Simulation summary

compound	case	method	result
clean Cu(111)	ordered monolayer of the phosphonic acid C11H23O3P (R-PO(OH)2 → RPO3H* + ½ H2, R = undec-10-enyl), 5.21 molecules per nm², 2 per cell	rev-vdW-DF2	no. of gauche bonds in tails 0 per cell; average number of bonds between adsorbate and surface, N_b 2.5 per molecule; mean molecule–substrate oxygen–copper bond distance 2.08 angstrom
clean monoclinic HfO2(001)	ordered monolayer of the alcohol C8H18O (R-OH → RO* + H*, R = octyl, H* on a surface anion), 2.53 molecules per nm², 2 per cell	rev-vdW-DF2	no. of gauche bonds in tails 1 per cell; average number of bonds between adsorbate and surface, N_b 2 per molecule; mean molecule–substrate oxygen–hafnium bond distance 2.15 angstrom